Calculated properties

With HSE06, we obtain for a Si dangling bond (backed by two O and one Ge) near the interface of SiO2 on Ge(001) (1.1 Å into the amorphous SiO2 from interface 2, total charge 0, reaction: Si• + NH3 → Si-NH2 + H) (remark: one path at one site in one model; the bonds that change differ from those named; the released atom ends up bonded, not free; an end point may not be fully relaxed; the path dips below its end; the products have a lower arrangement; not checked against measurements) an energy of the final state relative to the neutral dangling bond alone and NH3 in the gas of 0.06 eV.